Calculated properties

DFT (r2SCAN) predicts that TaMnRu2 [#123] has a 450 nm reflectance of 61 %, a 550 nm reflectance of 56 %, a 633 nm reflectance of 53 % and a 650 nm reflectance of 53 %. DFT (r2SCAN) gives LaAgAu4 [F-43m] a 450 nm reflectance of 51 %, a 550 nm reflectance of 52 %, a 633 nm reflectance of 54 % and a 650 nm reflectance of 54 %. DFT (r2SCAN) predicts that MnCo2Zn [#44] has a 450 nm reflectance of 50 %, a 550 nm reflectance of 46 %, a 633 nm reflectance of 51 % and a 650 nm reflectance of 52 %. DFT (r2SCAN) predicts that Sr2RhPt3In4 [P-4m2] has a 450 nm reflectance of 53 %, a 550 nm reflectance of 62 %, a 633 nm reflectance of 64 % and a 650 nm reflectance of 64 %.